First-principles data

hexagonal La2O3, clean (0001) surface, ordered monolayer of the sulfonic acid C4H10O3S (R-SO3H → RSO3* + H*, R = butyl, H* on a surface anion) by r2SCAN+rVV10 on rev-vdW-DF2 geometries (remark: not checked against measurements; a small difference, which magnifies errors; at one density or more, includes a rearrangement of the surface) => differential reaction energy per molecule from 2.99 to 3.74 molecules/nm² (negative = favorable) -3.1 eV, differential reaction energy per molecule from 3.74 to 4.99 molecules/nm² (negative = favorable) -1.1 eV
initially bare rutile GeO2(110), after replacing 5.6 O per nm² by S, 1.07 nm² cell by r2SCAN+rVV10 (remark: a rebuilt layer, which a real surface needn't reach; sensitive to the slab's thickness) => valence band edge of the top half of the slab, referenced to the vacuum level -7.02 eV, LUMO level of the upper half of the slab relative to vacuum -5.05 eV
H-Si(100) surface (2×1, 1 H on each dimer atom), etch step (*Si)2(*SiH)SiH + H2O2(g) → (*Si)(*SiH)SiH(OH) + *Si(OH) (H2O2 breaking the Si-Si back bond; doped with P; P in place of a subsurface Si, two bonds from the site), 1.18 nm² surface cell by r2SCAN+rVV10 (remark: not checked against measurements; a state is metallic, and so sensitive to the k-mesh) => pre-reaction adsorption energy (negative = favorable) -0.33 eV
a-InZnO (In:Zn = 1:5), Zn atom (neighbours O at 1.83, 1.89 and 1.94 Å; nearest metal Zn at 2.65 Å; 2.32 Å from the defect) at an O vacancy (charge +2; the missing O was bonded to 2 In and 2 Zn; nearest metals Zn at 2.3 Å, Zn at 2.4 Å, In at 2.4 Å, In at 2.7 Å and Zn at 2.9 Å) by HSE06 on r2SCAN geometries (remark: such values missed their lab check; a learned potential made the glass) => zinc-67 quadrupolar coupling C_Q 55.1 MHz, electric field gradient asymmetry parameter 0.52
OH on F-passivated α-Al2O3(0001) with 5.1 terminal and 5.1 bridging F per nm², adsorbed as the whole molecule, 0.73 per square nanometre by r2SCAN+rVV10 => sum of the net atomic Bader charges over the adsorbate -0.12 e, vacuum-level change caused by the adsorbate -0.61 eV, adsorbate magnetic moment, Hirshfeld spin analysis, magnitude 0.80 Bohr magnetons
amorphous Ga-Zn oxide (Ga:Zn = 2:1), O atom (bonded to 2 Ga and 1 Zn; 3.67 Å from the defect) at interstitial H (charge +1; as a hydroxyl; nearest metals Zn at 2.4 Å, Ga at 2.5 Å, Ga at 2.8 Å, Ga at 2.8 Å and Ga at 2.9 Å) by r2SCAN (remark: such values missed their lab check; a learned potential made the glass; includes a lasting rearrangement of the glass) => ¹⁷O quadrupolar coupling constant C_Q -5.21 MHz, electric field gradient asymmetry parameter 0.59
AlN (aluminum nitride), nearest-neighbor C(N)–v(Al) pair, spin state with total moment 1 μB for defect charge +1 and 0 μB for defect charge 0, metastable form of the defect at charge +1 by DD-r2SCAN (remark: it has rearranged away from the named sites; one charge is never the lowest (negative U); the same atoms are lower as another defect) => ΔQ (+1/0) 1.78 amu^½ Å, maximum atomic displacement between charge states +1 and 0 0.19 angstrom
ferroelectric Pca2_1 ZrO2(001) film sandwiched between W(110) electrodes under short-circuit conditions, 8 cation planes thick, bcc W strained to fit the film, abrupt single-domain model, polarization counted from cubic fluorite, with 1 O added for each outermost cation at its top interface, at the top electrode by RPBE on r2SCAN+rVV10 geometries (remark: the same calculation in r2SCAN+rVV10 missed its lab check; includes any change in the interface's bonding) => ferroelectric modulation of the electron barrier height (polarisation away from minus towards the electrode) 0.52 eV